First-principles data

formula & system & method & remark & result \\
\hline
neutral P atom interacting with a neutral Ta atom in vacuum & lowest electronic state found, relative to the separated-atom limit & scalar-relativistic MP2 & not checked against measurements; lacks spin-orbit coupling, which matters here; less sure, as one determinant describes the pair poorly & interaction energy ΔE$_{int}$ at 1.1 Å 75.70 eV; interaction energy ΔE$_{int}$ at 1.2 Å 47.94 eV \\
Si(100)-2×1:Cl, with a single Cl on every dimer atom & reaction Ge2H6 → GeH2(GeH3)* + H* (opening one of the surface's Si-Si bonds), 1.18 nm² supercell, gas pressure 10 Pa & transition-state theory on optB88-vdW//r2SCAN+rVV10 & r2SCAN+rVV10 missed its lab check on sticking probabilities; a lower path may exist; with estimated vibrations & log10(k/s⁻¹) from the adsorbed state at 250 °C -8.4 \\
AlMe2Cl adsorbed on bare WC(0001), ending in W & coverage 1.14 × 10¹⁴ cm⁻², molecular state & r2SCAN+rVV10 & at best metastable, as a reacted form is lower in r2SCAN+rVV10 & adsorbate charge state from Bader charge analysis (net charge, electron gain negative) -0.28 e; work function change upon adsorption -0.66 eV \\
amorphous SiO2 of ordinary density, built by bond switching & reaction Si-O + NH3 → Si-NH2 + H-O of one molecule with one Si-O bond, at one 1.63 Å bond picked for a low transition state, with the attacked Si bonded to 4 O, and the leaving O to 2 Si at an angle of 131° to the bond, in the product & r2SCAN+rVV10 & the glass is a bond-switching model & internuclear distance r between the attacked silicon and the leaving oxygen 2.89 angstrom; d(Si–N) between the attacked atom and the N from the molecule 1.68 angstrom; distance between the N of the molecule and the transferred H 3.32 angstrom; separation between the departing oxygen and the hydrogen being transferred 0.97 angstrom \\
thermal Ir ALD on Ir(111) with (EtCp)Ir(CHD) as the precursor and NH$_3$ as the co-reactant & doses: 10 Pa for 2 s then 100 Pa for 10 s, with 5 s purges, chd: 1,3-cyclohexadiene & a mean-field microkinetic model on optB88-vdW//rev-vdW-DF2 (worse than guessing on published processes) & this model missed its lab check; the model has no sink for the precursor's carbon, so any that stays limits growth; no growth of Ir, with solid C favoured; that may be false, as this functional puts deposition too far uphill & net growth per cycle of iridium at a deposition temperature of 200 °C 0.00 atoms/nm²; net growth per cycle of iridium at a deposition temperature of 300 °C 0.00 atoms/nm² \\
amorphous silicon oxycarbide with 9% C and no H (modelled as Si42C10O64) & reaction Si-O + NH3 → Si-NH2 + H-O of one molecule with one Si-O bond, at one 1.68 Å bond picked for a low transition state and for a low product, with the attacked Si bonded to 3 O and 1 C, and the leaving O to 2 Si at an angle of 125° to the bond & r2SCAN on r2SCAN+rVV10 geometries & not checked against measurements; the glass is a bond-switching model & energy of the pre-reaction complex relative to the gas-phase molecule and the bare glass -0.64 eV \\
gaseous tert-butanethiol (tBuSH) & C atom (bonded to 3 H and C; one of 3 alike), molecule in isolation & RPBE ΔSCF on r2SCAN+rVV10 geometries & - & carbon 1s ionisation energy referred to the vacuum level and calibrated against one measured line 290.55 eV; C 1s chemical shift referenced to the carbon atom bonded to 4 H in the free CH$_4$ molecule -0.30 eV \\
the gas-phase dissociation Co(CO)(NO)(CNMe)⁺ → Co(NO)(CNMe) + CO⁺ & CNMe: methyl isocyanide & ωB97M-V//ωB97X-D3(BJ) & not checked against measurements; spin-contaminated & E$_{diss}$ at 0 K 9.04 eV \\